According to r2SCAN meta-GGA, orthorhombic Y₃Ni₄P₄ (Immm, no. 71) has an elastic modulus c11 of 289 GPa, an elastic modulus c12 of 71.7 GPa, an elastic modulus c13 of 93.7 GPa, an elastic modulus c22 of 232 GPa, an elastic modulus c23 of 84.9 GPa and an elastic modulus c33 of 267 GPa.

According to r2SCAN+U shifted to the HSE06 gap, monoclinic BiNiO₃ (bismuth nickelate) (P2₁/m, no. 11) has a calculated absorption onset energy minus bandgap of 0.02 eV, an optical absorption edge at 10 μm⁻¹ (direct transitions only) of 1.60 eV, an optical absorption coefficient for vertical transitions at a wavelength of 589 nm of 13 per μm and a theoretical maximum power conversion efficiency of a 0.5 μm thick solar cell from direct absorption of 31.5 %.

According to GW (G₀W₀@r2SCAN), rhombohedral YZnPO (R3̄m, no. 166) has a calculated electronic band gap of 2.17 eV.

At the r2SCAN meta-GGA level, orthorhombic MgNi₅Al₆ (Cmmm, no. 65) shows an average Bader charge of Mg of 1.56 e, an average Bader charge of Ni of -2.07 e and an average Bader charge of Al of 1.47 e.

According to r2SCAN+rVV10, rhombohedral PuH₂Cl (R3̄m, no. 166) has a shortest Pu–H distance of 2.21 angstrom and a shortest H–Cl distance of 2.82 angstrom.

At the r2SCAN meta-GGA level, ThPu2N4 (Cmcm) shows a Th 6d contribution to N(EF) in states per eV per Th atom of 0.021, a Th 5f contribution to N(EF) in states per eV per Th atom of 0.018, a Pu 6d contribution to N(EF) in states per eV per Pu atom of 0.025, a Pu 5f contribution to N(EF) in states per eV per Pu atom of 0.31 and a N 2p contribution to N(EF) in states per eV per N atom of 0.041.

According to r2SCAN meta-GGA, hexagonal Zr₃NiRhPdAl₃ (P6̄, no. 174) has an ε2 at 3 eV excluding the intraband (Drude) term of 15 and an ε2 at 5 eV excluding the intraband (Drude) term of 9.5.

At the r2SCAN meta-GGA level, orthorhombic RaAlSi₄O₃N₅ (Cmc2₁, no. 36) shows a zz component of the Ra electric-field-gradient tensor in its principal axis system of 45.1 ×10²¹ V/m², a ηQ(Ra) of 0.04, a zz component of the Al electric-field-gradient tensor in its principal axis system of -3.17 ×10²¹ V/m², a ηQ(Al) of 0.66, an abs(CQ) for Al of 11.2 MHz and a max. NQR freq. (Al) of 3.15 MHz.

At the r2SCAN meta-GGA level, Ti2Rh3Sn (P-3m1) shows a ρλ product along the least favorable axis of 24.1 ×10⁻¹⁶ Ω m².

At the HSE06 hybrid DFT level, monoclinic CaFe₂Cl₈ (C2/c, no. 15) shows a calculated smallest valence-to-conduction band separation at the same k-point of 3.63 eV.

According to r2SCAN meta-GGA, tetragonal SrPt₂CuGa (I4̄m2, no. 119) has a calculated electronic band gap of 0.00 eV.

According to r2SCAN meta-GGA, monoclinic K₂H₂P₂O₆·H₂O (P2₁/c, no. 14) has an electron m* at 7° relative to the c axis of 0.80 mₑ, a me* along b of 0.90 mₑ and a mn* at 7° to the bc-plane normal of 1.6 mₑ.